| compound | symmetry | case | theory | remark | result |
|---|---|---|---|---|---|
| W₂Ir₉Ni | P4/mmm, #123 | neutral Ir on the Ni site, 48 atoms/cell | r²SCAN | - | density of states within about 0.4 eV of the Fermi level 0.690 states/eV per atom |
| CsVCl₆ | C2/m, #12 | - | MS0 | doubtful | hole mass (harmonic mean over directions) 3.280 m_e |
| IrIn₅ | I4/mcm, #140 | - | PET-OMat-S (machine-learned potential) | - | bulk modulus 65 GPa |
| GeGaSbSe | P3m1, #156 | 2D sheet, thickness 1 layer | DFT-LDA | - | ionization energy 4.95 eV |
| Sn2HfSiO6 | R3 | sheet, 2 layers | rVV10 | - | cleavage energy 0.35 J/m² |
| In₇GaP₇Sb | Cm, #8 | neutral In on the P site (site 1 of 7), 32 atoms/cell | r²SCAN | - | calculated gap between filled and empty levels 0.000 eV |
| TiAu2Zn2 | Cmcm | (001) surface, 4.3 Å film | r²SCAN | - | surface energy 1.08 J/m² |
| Co₂AgCu | I4/mmm, #139 | - | r²SCAN | - | density of states within about 0.4 eV of the Fermi level 0.564 states/eV per atom; spin polarisation near the Fermi level -52.35 %; largest spin moment on one atom 2.026 μB |